First-principles data

1. GaNb₃Si₅(131) surface (C2): DFT-r2SCAN surface energy per unit area 2.0 J/m2